First-principles data

When Co₂ThSi₂ in #139 is calculated with r²SCAN, the absorption cross section per unit volume of a small sphere in water from 400 to 700 nm is 14 μm²/μm³ and the absorption cross section per unit volume of a small sphere in water from 700 to 1350 nm is 8.7 μm²/μm³.
We ran r²SCAN on Ga₂CuHf₂ in #12 and found that its absorption cross section per unit volume of a small sphere in water from 400 to 700 nm is 18 μm²/μm³ and its absorption cross section per unit volume of a small sphere in water from 700 to 1350 nm is 5.2 μm²/μm³.
We ran r2SCAN+rVV10 on Ag₃CeBr₂Cl₆ in #12 and found that its absorption cross section per unit volume of a small sphere in water from 400 to 700 nm is 8.5 μm²/μm³ and its absorption cross section per unit volume of a small sphere in water from 700 to 1350 nm is 11 μm²/μm³.
When Ru₄Ti₅Hf in #123 is calculated with r²SCAN, the absorption cross section per unit volume of a small sphere in water from 400 to 700 nm is 7.8 μm²/μm³ and the absorption cross section per unit volume of a small sphere in water from 700 to 1350 nm is 3.9 μm²/μm³.
When Al₃ScTh₂ in #194 is calculated with r²SCAN, the absorption cross section per unit volume of a small sphere in water from 400 to 700 nm is 10 μm²/μm³ and the absorption cross section per unit volume of a small sphere in water from 700 to 1350 nm is 3.2 μm²/μm³.
We ran r²SCAN on TlMgGd₂ in #225 and found that its absorption cross section per unit volume of a small sphere in water from 400 to 700 nm is 16 μm²/μm³ and its absorption cross section per unit volume of a small sphere in water from 700 to 1350 nm is 4.6 μm²/μm³.
When PtFeZr₄ in #97 is calculated with r²SCAN, the absorption cross section per unit volume of a small sphere in water from 400 to 700 nm is 16 μm²/μm³ and the absorption cross section per unit volume of a small sphere in water from 700 to 1350 nm is 4.0 μm²/μm³.
When Zn₆LaBa₂ in #191 is calculated with r²SCAN, the absorption cross section per unit volume of a small sphere in water from 400 to 700 nm is 34 μm²/μm³ and the absorption cross section per unit volume of a small sphere in water from 700 to 1350 nm is 4.8 μm²/μm³.
We ran r²SCAN on Ag₂La₂Sr in #63 and found that its absorption cross section per unit volume of a small sphere in water from 400 to 700 nm is 29 μm²/μm³ and its absorption cross section per unit volume of a small sphere in water from 700 to 1350 nm is 5.8 μm²/μm³.
We ran r²SCAN on Al₃ZnLa₂ in #69 and found that its absorption cross section per unit volume of a small sphere in water from 400 to 700 nm is 17 μm²/μm³ and its absorption cross section per unit volume of a small sphere in water from 700 to 1350 nm is 5.9 μm²/μm³.
We ran r²SCAN on W₃VTa₂ in #123 and found that its absorption cross section per unit volume of a small sphere in water from 400 to 700 nm is 12 μm²/μm³ and its absorption cross section per unit volume of a small sphere in water from 700 to 1350 nm is 4.8 μm²/μm³.
When Zn₂Ag₃Mg₄ in #12 is calculated with r²SCAN, the absorption cross section per unit volume of a small sphere in water from 400 to 700 nm is 9.9 μm²/μm³ and the absorption cross section per unit volume of a small sphere in water from 700 to 1350 nm is 3.0 μm²/μm³.
We ran r²SCAN on TaMo10 in C2/m and found that its absorption cross section per unit volume of a small sphere in water from 400 to 700 nm is 9.3 μm²/μm³ and its absorption cross section per unit volume of a small sphere in water from 700 to 1350 nm is 4.1 μm²/μm³.
We ran r²SCAN on W₇V in #123 and found that its absorption cross section per unit volume of a small sphere in water from 400 to 700 nm is 11 μm²/μm³ and its absorption cross section per unit volume of a small sphere in water from 700 to 1350 nm is 4.4 μm²/μm³.
When Mg₂Sr in #74 is calculated with r²SCAN, the absorption cross section per unit volume of a small sphere in water from 400 to 700 nm is 33 μm²/μm³ and the absorption cross section per unit volume of a small sphere in water from 700 to 1350 nm is 4.0 μm²/μm³.
When BaNiSn2 in Cmmm is calculated with r²SCAN, the absorption cross section per unit volume of a small sphere in water from 400 to 700 nm is 21 μm²/μm³ and the absorption cross section per unit volume of a small sphere in water from 700 to 1350 nm is 7.9 μm²/μm³.
When Cr₂ScCaO₈ in #119 is calculated with r2SCAN+U, the absorption cross section per unit volume of a small sphere in water from 400 to 700 nm is 2.7 μm²/μm³ and the absorption cross section per unit volume of a small sphere in water from 700 to 1350 nm is 0.22 μm²/μm³.
When GaNi₂LaN in #63 is calculated with r²SCAN, the absorption cross section per unit volume of a small sphere in water from 400 to 700 nm is 23 μm²/μm³ and the absorption cross section per unit volume of a small sphere in water from 700 to 1350 nm is 5.6 μm²/μm³.
We ran r2SCAN+rVV10 on BiY₄SbSe₂ in #10 and found that its absorption cross section per unit volume of a small sphere in water from 400 to 700 nm is 13 μm²/μm³ and its absorption cross section per unit volume of a small sphere in water from 700 to 1350 nm is 15 μm²/μm³.
When La2Mg3Ni2Zn in Cm is calculated with r²SCAN, the absorption cross section per unit volume of a small sphere in water from 400 to 700 nm is 16 μm²/μm³ and the absorption cross section per unit volume of a small sphere in water from 700 to 1350 nm is 5.3 μm²/μm³.
We ran r²SCAN on AlZn₄Y₅ in #123 and found that its absorption cross section per unit volume of a small sphere in water from 400 to 700 nm is 15 μm²/μm³ and its absorption cross section per unit volume of a small sphere in water from 700 to 1350 nm is 5.1 μm²/μm³.
When Pt₅La₆ in #12 is calculated with r²SCAN, the absorption cross section per unit volume of a small sphere in water from 400 to 700 nm is 25 μm²/μm³ and the absorption cross section per unit volume of a small sphere in water from 700 to 1350 nm is 4.7 μm²/μm³.
When SnSbAs₂ in #8 is calculated with r2SCAN+rVV10, the absorption cross section per unit volume of a small sphere in water from 400 to 700 nm is 6.6 μm²/μm³ and the absorption cross section per unit volume of a small sphere in water from 700 to 1350 nm is 2.2 μm²/μm³.
When In₂Au₄La₃ in #12 is calculated with r²SCAN, the absorption cross section per unit volume of a small sphere in water from 400 to 700 nm is 24 μm²/μm³ and the absorption cross section per unit volume of a small sphere in water from 700 to 1350 nm is 5.7 μm²/μm³.